Computed values

K₂TlScBr₆ in Fm3̄m, cubic (pressurized to 2 GPa) was studied in DFT (PBE), where its directional harmonic mean hole mass ⟨1/mh*⟩⁻¹ equals 0.494 m_0.